Calculated properties

We ran DFT-r2SCAN on V_{F}× in rock-salt FLi (supercell size: 32 atoms) and found that its total spin magnetic moment of the cell is 1 μB and its maximum local spin moment is 0.010 μB.